[r²SCAN] La4FeRu3As4O4 in P-4m2: Vzz(Fe) = 1.54 ×10²¹ V/m², Fe-site field-gradient asymmetry parameter = 0.00
[r2SCAN+rVV10] Ca6As3P in P21/c: Vzz(P) = 2.31 ×10²¹ V/m², P-site field-gradient asymmetry parameter = 0.81
[r2SCAN+U+rVV10] CsTl2MnBr6 in P21/c: Vzz(Mn) = -1.53 ×10²¹ V/m², Mn-site field-gradient asymmetry parameter = 0.37, abs(CQ) for Mn = 12.2 MHz, highest zero-field quadrupole resonance frequency of the Mn nuclei = 3.57 MHz
[r2SCAN+rVV10] ScPaTe4 in P2/m: Vzz(Sc) = -0.21 ×10²¹ V/m², Sc-site field-gradient asymmetry parameter = 0.56, abs(CQ) for Sc = 1.11 MHz, highest zero-field quadrupole resonance frequency of the Sc nuclei = 0.231 MHz, Vzz(Pa) = -7.60 ×10²¹ V/m², Pa-site field-gradient asymmetry parameter = 0.73